First-principles data

Compound  Space group  System  Theory  Result  measured
tetragonal Rh3Sn  I4/mmm, no. 139  -  r2SCAN  E_f -0.27 eV atom⁻¹  -
Na2FePtO5H  C2/m  -  the learned potential PET-OMATPES, at its own relaxed structure and not DFT's  volume after relaxation with a machine learning potential 10.69 Å³/atom; ML-potential energy of formation for structures optimised with the same potential -1.336 eV atom⁻¹; energy relative to competing phases from a machine-learning potential at its own optimized geometries 10 meV/atom  -
Na4SiO4  P-421c  -  PBE  theoretical density 2.56 g/cc; cohesive energy of the solid 4.40 eV atom⁻¹  Na4SiO4 (P-1): density 2.5 g/cm³
KVOF3  Amm2  -  r2SCAN+rVV10  V/N 14.8 Å³/atom  -
orthorhombic RbCdIn2P3  Ama2, no. 40  -  r2SCAN  theoretical density 4.41 g/cc; energy above the convex hull of competing phases 22 meV/atom; cohesive energy of the solid 2.79 eV atom⁻¹  -
tetragonal ordered Cs0.5Li1.5ZnSe2  I-4m2, no. 119  -  HSE06  calculated min. direct gap 3.03 eV  -
Pd2As  P-62m  no spin  r2SCAN+rVV10  theoretical density 10.33 g/cc; cohesive energy of the solid 4.36 eV atom⁻¹; electronic DOS g(EF) 0.543 per eV per atom  Pd2As (β, Fe2P type (C22), P-62m): density 10.44 g/cm³ (X-ray density)
rhombohedral (POCl3)(Cl2)  R3m, no. 160  -  r2SCAN+D4  E_f -0.93 eV atom⁻¹  -